Simulation summary

palladium sulfide Pd₃S₂ (R32, No. 155); GGA-PBEsol; resistivity at 300 K 28.3 μΩ cm
RhPd₂In₃ intermetallic (P4/mmm, No. 123); GGA-PBEsol; resistivity at 300 K 15.5 μΩ cm
tantalum vanadium carbide Ta₅VC₃ (P3m1, No. 156); GGA-PBEsol; resistivity at 300 K 23.2 μΩ cm
TiGeAs (P4/nmm, No. 129); GGA-PBEsol; resistivity at 300 K 20.8 μΩ cm
ScPd5Al4 (P4/mmm); GGA-PBEsol; resistivity at 300 K 13.7 μΩ cm
Ba₂SrAg intermetallic (P4/mmm, No. 123); GGA-PBEsol; resistivity at 300 K 44.8 μΩ cm
Nb2WSi6 (C222), on the lattice of V2WSi6; r²SCAN; resistivity at 300 K 30.9 μΩ cm
iridium nickel silicide IrNiSi₄ (R-3m, No. 166); r²SCAN; resistivity at 300 K 16.1 μΩ cm
WIr (I41/amd); r²SCAN; resistivity at 300 K 21.5 μΩ cm
yttrium tin selenide Y₂SnSe (R-3m, No. 166); GGA-PBEsol; resistivity at 300 K 51.8 μΩ cm
tantalum niobium carbide TaNbC (P31m, No. 157); GGA-PBEsol; resistivity at 300 K 32.4 μΩ cm
NiCu₂Zn₃ intermetallic (P4/mmm, No. 123); GGA-PBEsol; resistivity at 300 K 5.1 μΩ cm